Calculated properties

* Cs1 H1 S3 [P2_1, no. 4]: BEEF-vdW volume 30.6 Å³ per atom
* rhombohedral CsGeBr3, on the lattice of CsGeCl3: HSE06 (remark: doubtful: the cell's symmetry or starting geometry may have kept it from a lower structure) mean distance to the nearest neighbour 2.983 Å, mean distance from the Br site to its first shell of neighbours 2.756 Å